First-principles data

When the O_{Se} defect in Ge₄Se₃S (P1̄, No. 2) (ordered alloy, Wyckoff position 2i, coordinated by 3 Ge at an average distance of 2.56 Å) is calculated with r2SCAN+rVV10, the distance from the O atom to its nearest neighbour, Ge (charge 0) is 2.00 Å and the displacement of the O atom from the lattice site (charge 0) is 0.59 Å.